Simulation summary

Q: What does r2SCAN+rVV10 and r2SCAN give for Cu(C4H4N2)(SCN) (#4) (remark: signs depend on the cell's orientation)?
A: The piezoelectric stress coefficient (e34) is 0.11 C/m² and the piezoelectric stress coefficient (e36) is -0.07 C/m².

Q: What does r2SCAN give for silver thioaluminate (AgAlS2) (#33) (remark: signs depend on the cell's orientation)?
A: The piezoelectric stress coefficient (e15) is 0.16 C/m², the piezoelectric stress coefficient (e24) is 0.18 C/m², the piezoelectric stress coefficient (e31) is 0.21 C/m², the piezoelectric stress coefficient (e32) is 0.17 C/m² and the piezoelectric stress coefficient (e33) is -0.35 C/m².

Task: estimate the r2SCAN result for SrLa5F17 (#1) (remark: signs depend on the cell's orientation).
Answer: piezoelectric stress coefficient (e31) -0.42 C/m², piezoelectric stress coefficient (e32) -0.32 C/m², piezoelectric stress coefficient (e33) -0.04 C/m², piezoelectric stress coefficient (e34) -0.08 C/m², piezoelectric stress coefficient (e35) 0.05 C/m² and piezoelectric stress coefficient (e36) 0.02 C/m²

Q: What does r2SCAN+U and HSE06 give for FeTiSbO6 (#102) (remark: signs depend on the cell's orientation)?
A: The piezoelectric stress coefficient (e15) is -0.27 C/m², the piezoelectric stress coefficient (e31) is -0.41 C/m² and the piezoelectric stress coefficient (e33) is -0.06 C/m².